DFT results

Q: What does DFT (PBE) give for cubic MoAl<sub>2</sub> [No. 225]?
A: The formation energy per atom is 0.44 eV/atom.

Task: estimate the SevenNet-0 (machine-learned potential) result for MgNb2Se6 [P42/mnm].
Answer: softest optical mode frequency at q = 0 (negative if unstable) -52.84 1/cm

Q: What does DFT (PBEsol) give for monoclinic ordered Ge<sub>0.25</sub>Si<sub>0.75</sub>O<sub>2</sub> [No. 12] (biaxial ε<sub>∥</sub> = -1.5%, (100) plane)?
A: The average volume per atom is 8.1 A^3/atom.

Q: What does PET-OMat-S (machine-learned potential) give for trigonal Au<sub>4</sub>Ag<sub>5</sub>Sn<sub>3</sub> [No. 156] (biaxial ε<sub>∥</sub> = +1.2%, (0001) plane)?
A: The ΔE vs. the undeformed cell is 1.887 meV atom⁻¹ and the average in-plane stress (tensile positive) is 1.265 GPa.

Q: What does CHGNet 0.3.0 (machine-learned potential) give for cubic perovskite rubidium trifluoromanganate (under uniaxial strain of +1% in the [110] direction)?
A: The ΔE vs. the undeformed cell is 0.311 meV atom⁻¹ and the σ (uniaxial, tension positive) is 0.614 GPa.

Q: What does r2SCAN meta-GGA give for orthorhombic RbPtCrF<sub>7</sub> [No. 63]?
A: The magnetic moment is 0.40 μ_B/atom.

Q: What does PBE+U give for MnTa2O6 [P42/mnm] (on the lattice of MgTa2O6)?
A: The magnetic moment is 0.56 μ_B/atom.

Task: estimate the r2SCAN meta-GGA result for orthorhombic ordered GaAs<sub>0.75</sub>Sb<sub>0.25</sub> [No. 25].
Answer: average volume per atom 24.2 A^3/atom

Task: estimate the PBE+D3(BJ) result for B4 magnesium monoxide.
Answer: softest optical mode frequency at q = 0 (negative if unstable) 189.8 1/cm

Task: estimate the DFT (PBEsol) result for orthorhombic MoGa<sub>4</sub> [No. 71].
Answer: formation energy per atom 0.07 eV/atom

When BN (cubic, F-43m) is measured, the bulk modulus is 370 GPa.
Q: What does r²SCAN+rVV10 give for BN [P-6m2]?
A: The bulk modulus B is 149 GPa.

Q: What does DFT (PBEsol) give for monoclinic ordered Ta<sub>0.6</sub>Nb<sub>0.4</sub>C [No. 12] (biaxial ε<sub>∥</sub> = +2.4%, (010) plane)?
A: The maximum first-shell Ta–neighbour separation r<sub>max</sub> is 2.278 angstrom and the out-of-plane strain ε<sub>⊥</sub> for the (010) orientation is -1.422 %.

Q: What does LAK give for tetragonal lanthanum oxide chloride [No. 129] (biaxial ε<sub>∥</sub> = +4.5%, (100) plane)?
A: The calculated E<sub>g</sub> (direct) is 4.724 eV.

Q: What does PET-OMat-S+D3(BJ) (machine-learned potential) give for rhombohedral ordered InTe<sub>0.5</sub>Se<sub>0.5</sub> [No. 160]?
A: The softest optical mode frequency at q = 0 (negative if unstable) is 33.40 1/cm.

Task: estimate the rSCAN result for cubic LiAu<sub>3</sub> [No. 221] (cell parameters taken from NiAu<sub>3</sub>) (remark: doubtful).
Answer: density of states within about 0.2 eV of the Fermi energy 0.290 states/eV per atom and mean magnitude of the group velocity on the Fermi surface 7.871 10⁵ m/s

Q: What does DFT (PBE) give for tetragonal ordered InP<sub>0.5</sub>As<sub>0.5</sub> [No. 115] (biaxial ε<sub>∥</sub> = +3%, (001) plane)?
A: The out-of-plane strain ε<sub>⊥</sub> for the (001) orientation is -3.280 %.